| crystal | space group | case | theory | remark | result |
|---|---|---|---|---|---|
| ZnMg$_2$CdO$_4$ | Amm2 | - | PBEsol | - | lattice parameter a 3.331 Å; unit-cell parameter b 7.886 Å; c-axis lattice parameter 8.210 Å |
| V$_2$ClF$_2$Br$_3$ | - | 2D form | WC | doubtful | IP 5.7 eV |
| Ga$_4$Fe$_2$WMoGe$_4$ | I$\bar{4}$2m | - | LDA | - | net magnetic moment μ 0.3 μB/atom |
| TiPdSi2 | P21/m | (010) surface, 7.0 Å film | PBE+rVV10L | doubtful: it includes the strain energy of another functional's geometry | surface formation energy 1.6 J/m² |
| (001)-oriented MoTaO$_4$ surface | P2$_1$/c | 7.4 Å thin film | PET-MAD-S 1.6 (machine-learned potential) | - | surface formation energy 1.3 J/m² |
| (010)-oriented γ-AlH$_3$ surface | - | 3.7 Å thin film | PBEsol | - | surface formation energy 0.5 J/m² |
| TaCrO$_4$ | Cmmm | - | PET-OMat-S (machine-learned potential) | without LO-TO splitting | highest phonon wavenumber at q = 0 (without LO–TO splitting) 792 cm⁻¹ |
| Y2ScInN4 | R-3m | - | PBEsol | - | m$_e$* 0.38 m_0 |
| chalcopyrite GaAgS$_2$ | - | Ag$_{\mathrm{i}}^{×}$, 32-atom supercell, referenced to the pure elements | RPBE | doubtful: it includes the strain energy of another functional's geometry | ΔE$_f$ 2.6 eV |
| SnCa$_2$Ge | - | (010)-cut slab, ~9 Å thick, indexed on the ordered crystal's axes, outermost Ca replaced by Sr | HSE06 | - | calculated band gap 0.0 eV |
| (10$\bar{1}$0)-oriented B4 MgS surface | - | 3.5 Å thin film | LDA | - | calculated band gap 3.5 eV |
| α-Zr | - | Nb$_{\mathrm{Zr}}$, substituted fraction x = 1/36 | r2SCAN | - | electronic DOS in a window of about ±0.4 eV centered on the Fermi energy 1.086 states/eV per atom |
| Zn$_4$Mg$_4$Te$_5$Se$_3$ | Pm | - | PBE | - | volume per atom 29 A^3/atom |
| MoWSi$_4$ | P2$_1$/m | V$_{\mathrm{W}}^{×}$, 24-atom supercell, referenced to the pure elements | rSCAN | doubtful: it includes the strain energy of another functional's geometry | ΔE$_f$ 3.4 eV |
| Mn2ZnAl | P4/mmm | - | PBEsol | - | E$_{form}$ -0.1 eV atom⁻¹ |
| NbTaLi$_2$O$_6$ | R$\bar{3}$ | - | RPBE | doubtful: it includes the strain energy of another functional's geometry | E$_{form}$ -2.4 eV atom⁻¹ |